{"formula": "TaLi2AsO6", "sg": "R3, no. 146", "xc": "PET-OMat-S (machine-learned potential)", "bulk modulus B [GPa]": 152}
{"formula": "PbSi5Ge6", "sg": "P3m1, no. 156", "case": "+1.5% uniaxial strain along [0001]", "xc": "r2SCAN", "lattice parameter a [Å]": 3.964, "lattice parameter c [Å]": 20.25, "mass density [g cm⁻³]": 4.721, "mean distance to the closest neighbouring atom [Å]": 2.439, "minimum first-shell coordination distance d_min of Si [Å]": 2.401, "longest Si–X distance (X = first-shell neighbor) [Å]": 2.443}
{"formula": "germanium selenide", "case": "two-dimensional structure, +1.5% uniaxial strain along a shortest lattice vector", "xc": "PBE", "calculated minimum vertical band gap [eV]": 0.901}
{"formula": "PtWS4", "sg": "P2/m, no. 10", "xc": "r2SCAN", "remark": "doubtful: it includes the strain energy of another functional's geometry", "enthalpy of formation [eV per atom]": -0.39}
{"formula": "ordered YIn0.5Ga0.5O3", "sg": "P-6m2, no. 187", "case": "+2% uniaxial strain along [1-100]", "xc": "PBEsol", "atomic volume [Å³/atom]": 13.3}
{"formula": "L12 Al3Lu", "sg": "Pm-3m, no. 221", "xc": "MS2", "remark": "doubtful", "average electron speed at the Fermi level [10⁵ m/s]": 7.730}
{"formula": "cubic LaAlO3", "sg": "Pm-3m", "case": "-1.5% uniaxial strain along [111]", "xc": "HSE06", "calculated band gap [eV]": 4.87, "experiment": "unstrained LaAlO3 (amorphous): band gap 5.6 eV"}
{"formula": "ZnMg2O3", "sg": "C2/m, no. 12", "case": "-1% biaxial strain in the (001) plane", "xc": "PET-MAD-S 1.6+D3(BJ) (machine-learned potential)", "atomic volume [Å³/atom]": 9.2}
{"formula": "AlCo2Mo", "sg": "Fm-3m, no. 225", "case": "-1.5% uniaxial strain along [001]", "xc": "SevenNet-l3i5 (machine-learned potential)", "atomic volume [Å³/atom]": 12.7}
{"formula": "zinc blende cadmium sulfide", "case": "at 6 GPa", "xc": "PBEsol", "birefringence (ne − no)": 0.000, "experiment": "CdS (P63mc) at ambient pressure: size of the birefringence 0.017 (single crystal, at 1400 nm)"}
{"formula": "In8GeSiO16", "sg": "P-1", "case": "at 6 GPa", "xc": "TPSS", "effective mass of electrons [m_0]": 0.21}
{"formula": "AlRhRu", "sg": "I4mm, no. 107", "xc": "PET-OMat-S (machine-learned potential)", "Hill shear modulus [GPa]": 80.31, "polycrystalline Young's modulus (Hill) [GPa]": 213.4, "C11 [GPa]": 311.9, "C12 [GPa]": 119.5, "C13 [GPa]": 194.6, "C33 [GPa]": 226.9}
{"formula": "Hf3ZrSe8", "sg": "P-1", "xc": "PBE+D3(BJ)", "calculated band gap [eV]": 0.18}
{"formula": "ZnNi2Mn", "sg": "Pmmm, no. 47", "case": "+3% shear strain between [010] and [100]", "xc": "PBE", "total magnetic moment per atom [μB per atom]": 1.08}
{"formula": "WSnSe4", "case": "two-dimensional structure", "xc": "r2SCAN+rVV10", "calculated band gap [eV]": 0.00}
{"formula": "Hg2H", "sg": "P-3m1", "case": "on the lattice of Ag2H", "xc": "LDA", "mean distance to the closest neighbouring atom [Å]": 2.110, "average of the 3 shortest interatomic distances from the Hg site [Å]": 2.110}